Calculated properties

According to PBEsol (partly with r²SCAN force constants) + T-matrix and Boltzmann transport, a C atom occupying an O lattice site in cubic indium sesquioxide (charge state -1, 1 unpaired electron, free-carrier scattering neglected, defect concentration 1 × 10²⁰ cm⁻³) (remark: the same calculation in r2SCAN missed its lab check on dopants that give free carriers; the defect's scattering is probably a little low; leaves out scattering by the defect's spin or reorientation; the change in the bonds probably reaches beyond the atoms calculated) has a mean phonon-defect scattering rate from the force-constant change alone (0.5 THz) of 0.037 ns⁻¹, a mean phonon-defect scattering rate from the force-constant change alone (1 THz) of 0.62 ns⁻¹, a mean phonon-defect scattering rate from the force-constant change alone (1.5 THz) of 3.6 ns⁻¹, a mean phonon-defect scattering rate from the force-constant change alone (2 THz) of 15 ns⁻¹, a mean phonon-defect scattering rate from the force-constant change alone (3 THz) of 39 ns⁻¹ and a mean phonon-defect scattering rate from the force-constant change alone (4 THz) of 39 ns⁻¹. According to HSE06 on r²SCAN geometries, a Zn atom (neighbours O at 1.93, 1.94 and 1.97 Å; H at 1.70 and 1.83 Å; nearest metal Zn at 2.65 Å; 1.7 Å from the defect) at an O vacancy holding two H (charge +1; as two H on metals; the missing O was bonded to 1 In and 3 Zn; nearest metals Zn at 1.8 Å, Zn at 1.9 Å, Zn at 2.1 Å, In at 2.6 Å and Ga at 3.2 Å) in a-InGaZnO (In:Ga:Zn = 1:1:4) (remark: a learned potential made the glass; the isotropic part lacks core polarization; this form is never the stable one in HSE06) has an isotropic ⁶⁷Zn hyperfine coupling of -57.5 MHz, a principal ⁶⁷Zn hyperfine value (smallest in size) of -43.5 MHz, a principal ⁶⁷Zn hyperfine value (middle in size) of -56.3 MHz and a principal ⁶⁷Zn hyperfine value (largest in size) of -72.7 MHz. According to transition-state theory on optB88-vdW//r²SCAN+rVV10, the reaction Ru(tmm)(CO)3 → C7H5O3Ru* + H* (by C-H scission; Ru(tmm)(CO)3 = tricarbonyl(trimethylenemethane)ruthenium) on pristine Pt(111) (10 Pa gas pressure, 1.07 nm² cell) (remark: r2SCAN+rVV10 missed its lab check on sticking probabilities; assumes that the H is carried off; its electronic state is in doubt; the adsorbed molecule has a nearly broken bond; with estimated vibrations) has a log10 of the net rate per site in s⁻¹, ignoring competing reactions (150 °C) of 0.6, a log10 of the net rate per site in s⁻¹, ignoring competing reactions (250 °C) of 3.1, a log10 of the net rate per site in s⁻¹, ignoring competing reactions (350 °C) of 4.0 and a log10 of the net rate per site in s⁻¹, ignoring competing reactions (450 °C) of 4.1. According to ωB97M-V//ωB97X-D3(BJ), the process AsOBr(g) + e⁻ → AsBr(g) + O⁺(g) + 2e⁻ (remark: not checked against measurements) has a thermochemical threshold energy at 0 K of 18.83 eV.